Simulation summary

1. a-InGaZnO (In:Ga:Zn = 1:1:2), O atom (neighbours Zn at 1.90 Å (which has 2 O), Ga at 1.97 Å (5 O), Zn at 2.07 Å (3 O), Zn at 2.16 Å (5 O); 2.45 Å from the defect) at an O vacancy with one H 3.4 Å away (charge 0; as H on metal; the missing O was bonded to 1 Ga and 3 Zn; the metals nearest to the vacant site are Zn at 1.8 Å, Ga at 1.8 Å, Zn at 2.9 Å, Zn at 3.4 Å and Zn at 3.4 Å): DFT-r2SCAN (remark: not checked against measurements; a learned potential made the glass; this form is never the stable one in HSE06) oxygen-17 isotropic hyperfine coupling (HFC) -35.8 MHz, oxygen-17 principal hyperfine parameter A of smallest magnitude -26.5 MHz, principal ¹⁷O HFCC (middle in magnitude) -26.7 MHz, ¹⁷O hyperfine tensor eigenvalue of greatest magnitude -54.2 MHz
2. amorphous InGaZnO4 of low density (5.53 g/cm³), O atom (neighbours Ga at 1.92 Å (which has 4 O), Zn at 1.97 Å (4 O), Zn at 2.04 Å (3 O), In at 2.17 Å (5 O); 3.02 Å from the defect) at an O vacancy with one H 2.6 Å away (charge 0; as H on metal; the missing O was bonded to 1 Ga and 3 Zn; the metals nearest to the vacant site are Ga at 2.0 Å, Zn at 2.3 Å, Zn at 2.6 Å, Zn at 2.8 Å and Zn at 3.3 Å): DFT-r2SCAN (remark: not checked against measurements; a learned potential made the glass; the structure isn't a minimum in HSE06; it may ionize in a larger cell; this form is never the stable one in HSE06) oxygen-17 isotropic hyperfine coupling (HFC) -92.0 MHz, oxygen-17 principal hyperfine parameter A of smallest magnitude -84.0 MHz, principal ¹⁷O HFCC (middle in magnitude) -84.0 MHz, ¹⁷O hyperfine tensor eigenvalue of greatest magnitude -107 MHz
3. amorphous oxide of Ga and Zn in the atomic ratio 1:2, O atom (neighbours Ga at 1.90 Å (which has 4 O), Zn at 2.04 Å (4 O), Ga at 2.08 Å (5 O), Zn at 2.09 Å (3 O); 2.98 Å from the defect) at an O vacancy holding one H (charge 0; as H on metal; the missing O was bonded to 4 Zn; nearest metals Zn at 1.5 Å, Zn at 1.6 Å, Zn at 1.8 Å, Zn at 2.4 Å and Zn at 3.5 Å): LAK on r2SCAN geometries (remark: not checked against measurements; a learned potential made the glass; this form is never the stable one in HSE06) oxygen-17 isotropic hyperfine coupling (HFC) -53.1 MHz, oxygen-17 principal hyperfine parameter A of smallest magnitude -44.5 MHz, principal ¹⁷O HFCC (middle in magnitude) -44.7 MHz, ¹⁷O hyperfine tensor eigenvalue of greatest magnitude -70.1 MHz
4. amorphous In-Ga oxide (In:Ga = 3:1), O atom (neighbours Ga at 1.82 Å (which has 3 O), In at 2.19 Å (6 O), In at 2.24 Å (6 O), In at 2.56 Å (6 O); 2.87 Å from the defect) at an O vacancy (charge +1; the missing O was bonded to 2 In and 1 Ga; nearest metals Ga at 1.7 Å, In at 2.3 Å, In at 2.4 Å, In at 3.1 Å and Ga at 3.5 Å): LAK on r2SCAN geometries (remark: not checked against measurements; a learned potential made the glass; this form is never the stable one in HSE06) oxygen-17 isotropic hyperfine coupling (HFC) -36.7 MHz, oxygen-17 principal hyperfine parameter A of smallest magnitude -23.6 MHz, principal ¹⁷O HFCC (middle in magnitude) -23.8 MHz, ¹⁷O hyperfine tensor eigenvalue of greatest magnitude -62.8 MHz
5. amorphous oxide of In and Zn in the atomic ratio 1:5, O atom (neighbours Zn at 1.98 Å (which has 4 O), Zn at 2.03 Å (4 O), In at 2.11 Å (3 O), In at 2.34 Å (5 O); 3.35 Å from the defect) at an O vacancy with one H 2.7 Å away (charge 0; as H on metal; the missing O was bonded to 1 In and 2 Zn; the metals nearest to the vacant site are In at 1.7 Å, Zn at 2.2 Å, Zn at 2.5 Å, Zn at 2.6 Å and Zn at 3.1 Å): LAK on r2SCAN geometries (remark: not checked against measurements; a learned potential made the glass; this form is never the stable one in HSE06) oxygen-17 isotropic hyperfine coupling (HFC) -23.1 MHz, oxygen-17 principal hyperfine parameter A of smallest magnitude -12.7 MHz, principal ¹⁷O HFCC (middle in magnitude) -13.2 MHz, ¹⁷O hyperfine tensor eigenvalue of greatest magnitude -43.3 MHz
6. amorphous oxide of In and Zn in the atomic ratio 5:1, O atom (neighbours Zn at 1.85 Å (which has 3 O), Zn at 1.98 Å (4 O), In at 2.08 Å (4 O); 2.38 Å from the defect) with the most spin in its sphere at interstitial H (charge 0; as H on metal; nearest metals Zn at 1.8 Å, In at 2.2 Å, In at 2.8 Å, In at 3.0 Å and Zn at 3.1 Å): DFT-r2SCAN (remark: a learned potential made the glass; the structure isn't a minimum in HSE06; this form is never the stable one in HSE06) oxygen-17 isotropic hyperfine coupling (HFC) -30.0 MHz, oxygen-17 principal hyperfine parameter A of smallest magnitude 18.0 MHz, principal ¹⁷O HFCC (middle in magnitude) 19.0 MHz, ¹⁷O hyperfine tensor eigenvalue of greatest magnitude -125 MHz
7. amorphous In-Ga oxide (In:Ga = 1:1), O atom (neighbours Ga at 1.86 Å (which has 4 O), In at 2.20 Å (6 O), In at 2.30 Å (3 O), In at 2.56 Å (6 O); 5.27 Å from the defect) at an O vacancy holding one H (charge 0; as H on metal; the missing O was bonded to 3 In and 1 Ga; nearest metals Ga at 2.1 Å, In at 2.5 Å, In at 2.7 Å, In at 3.2 Å and In at 3.2 Å): LAK on r2SCAN geometries (remark: not checked against measurements; a learned potential made the glass; this form is never the stable one in HSE06) oxygen-17 isotropic hyperfine coupling (HFC) -43.7 MHz, oxygen-17 principal hyperfine parameter A of smallest magnitude -34.5 MHz, principal ¹⁷O HFCC (middle in magnitude) -34.7 MHz, ¹⁷O hyperfine tensor eigenvalue of greatest magnitude -61.9 MHz
8. amorphous oxide of Ga and Zn in the atomic ratio 2:1, O atom (neighbours Ga at 1.84 Å (which has 4 O), Ga at 1.91 Å (3 O), Zn at 1.98 Å (4 O); 2.77 Å from the defect) at an O vacancy holding one H (charge 0; as H on metal; the missing O was bonded to 2 Ga and 1 Zn; nearest metals Ga at 1.8 Å, Ga at 1.8 Å, Zn at 2.2 Å, Ga at 3.0 Å and Zn at 3.1 Å): LAK on r2SCAN geometries (remark: not checked against measurements; a learned potential made the glass; this form is never the stable one in HSE06) oxygen-17 isotropic hyperfine coupling (HFC) -77.0 MHz, oxygen-17 principal hyperfine parameter A of smallest magnitude -66.5 MHz, principal ¹⁷O HFCC (middle in magnitude) -66.6 MHz, ¹⁷O hyperfine tensor eigenvalue of greatest magnitude -97.9 MHz
9. a-InGaZnO (In:Ga:Zn = 1:3:6), O atom (neighbours Ga at 1.89 Å (which has 5 O), Ga at 1.90 Å (3 O), In at 2.16 Å (6 O), Zn at 2.32 Å (5 O); 3.0 Å from the defect) at an O vacancy with one H 2.3 Å away (charge 0; as H on metal; the missing O was bonded to 1 Ga and 2 Zn; the metals nearest to the vacant site are Ga at 1.7 Å, Zn at 1.8 Å, Zn at 2.2 Å, Zn at 2.6 Å and Ga at 3.2 Å): HSE06 on r2SCAN geometries (remark: not checked against measurements; a learned potential made the glass; this form is never the stable one in HSE06) oxygen-17 isotropic hyperfine coupling (HFC) -39.7 MHz, oxygen-17 principal hyperfine parameter A of smallest magnitude -32.7 MHz, principal ¹⁷O HFCC (middle in magnitude) -32.9 MHz, ¹⁷O hyperfine tensor eigenvalue of greatest magnitude -53.4 MHz
10. amorphous oxide of Ga and Zn in the atomic ratio 5:1, O atom (neighbours Ga at 1.87 Å (which has 4 O), Ga at 1.89 Å (5 O), Ga at 2.07 Å (5 O); 4.46 Å from the defect) at an O vacancy holding one H (charge 0; as H on metal; the missing O was bonded to 3 Ga; nearest metals Ga at 1.5 Å, Ga at 2.9 Å, Ga at 3.1 Å, Ga at 3.2 Å and Ga at 3.3 Å): LAK on r2SCAN geometries (remark: not checked against measurements; a learned potential made the glass; this form is never the stable one in HSE06) oxygen-17 isotropic hyperfine coupling (HFC) -78.0 MHz, oxygen-17 principal hyperfine parameter A of smallest magnitude -65.0 MHz, principal ¹⁷O HFCC (middle in magnitude) -66.0 MHz, ¹⁷O hyperfine tensor eigenvalue of greatest magnitude -104 MHz
11. amorphous In-Ga-Zn oxide (In:Ga:Zn = 2:3:1), O atom (neighbours Ga at 1.89 Å (which has 4 O), Ga at 2.03 Å (5 O), Zn at 2.10 Å (4 O), In at 2.41 Å (4 O); 2.1 Å from the defect) at an O vacancy (charge +1; the missing O was bonded to 1 In and 2 Ga; nearest metals In at 1.4 Å, Ga at 2.0 Å, Ga at 2.4 Å, In at 3.3 Å and Zn at 3.5 Å): LAK on r2SCAN geometries (remark: not checked against measurements; a learned potential made the glass; this form is never the stable one in HSE06) oxygen-17 isotropic hyperfine coupling (HFC) -58.6 MHz, oxygen-17 principal hyperfine parameter A of smallest magnitude -42.0 MHz, principal ¹⁷O HFCC (middle in magnitude) -42.8 MHz, ¹⁷O hyperfine tensor eigenvalue of greatest magnitude -91.0 MHz
12. a-Ga2O3, O atom (neighbours Ga at 1.87 Å (which has 4 O), Ga at 1.88 Å (5 O), Ga at 1.99 Å (4 O); 2.6 Å from the defect) at an O vacancy holding one H (charge 0; as H on metal; the missing O was bonded to 3 Ga; nearest metals Ga at 1.5 Å, Ga at 1.7 Å, Ga at 2.7 Å, Ga at 2.8 Å and Ga at 3.4 Å): LAK on r2SCAN geometries (remark: not checked against measurements; a learned potential made the glass; this form is never the stable one in HSE06) oxygen-17 isotropic hyperfine coupling (HFC) -72.1 MHz, oxygen-17 principal hyperfine parameter A of smallest magnitude -64.4 MHz, principal ¹⁷O HFCC (middle in magnitude) -64.6 MHz, ¹⁷O hyperfine tensor eigenvalue of greatest magnitude -87.3 MHz